At the r2SCAN level, monoclinic Sc6AsSe3S2 (C2/m, monoclinic) shows an interband imaginary permittivity ε″ at 3 eV of 4.3 and an interband imaginary permittivity ε″ at 5 eV of 8.1.
According to r2SCAN, tetragonal La6AgAl (I4/mmm, tetragonal) has an interband imaginary permittivity ε″ at 0.5 eV of 73, an interband imaginary permittivity ε″ at 0.75 eV of 71, an interband imaginary permittivity ε″ at 1 eV of 53, an interband imaginary permittivity ε″ at 1.25 eV of 48, an interband imaginary permittivity ε″ at 1.5 eV of 35 and an interband imaginary permittivity ε″ at 2 eV of 25.
At the r2SCAN level, orthorhombic Ca2GaSi3 (Imm2, orthorhombic) shows an interband imaginary permittivity ε″ at 0.5 eV of 33, an interband imaginary permittivity ε″ at 0.75 eV of 30, an interband imaginary permittivity ε″ at 1 eV of 26, an interband imaginary permittivity ε″ at 1.25 eV of 21, an interband imaginary permittivity ε″ at 1.5 eV of 17 and an interband imaginary permittivity ε″ at 2 eV of 9.8.
At the r2SCAN level, MgZr3Ir4 (R-3m) shows an interband imaginary permittivity ε″ at 0.5 eV of 54, an interband imaginary permittivity ε″ at 0.75 eV of 27, an interband imaginary permittivity ε″ at 1 eV of 21, an interband imaginary permittivity ε″ at 1.25 eV of 19, an interband imaginary permittivity ε″ at 1.5 eV of 18 and an interband imaginary permittivity ε″ at 2 eV of 13.